Computed values

We ran HSE06+MBD-FI on 1T-hafnium diselenide (scheme: MBD-FI, parts: layers) and found that its exfoliation energy at the HSE06+MBD-FI level is 16.1 meV/Å^2.

When zirconium silicon telluride (space group P4/nmm, no. 129) (scheme: MBD-FI, parts: layers) is calculated with HSE06+MBD-FI, the exfoliation energy at the HSE06+MBD-FI level is 30.1 meV/Å^2.

When Hf3Se2 (space group I4/mmm, no. 139) (scheme: MBD-FI, parts: layers) is calculated with HSE06+MBD-FI, the exfoliation energy at the HSE06+MBD-FI level is 39.1 meV/Å^2.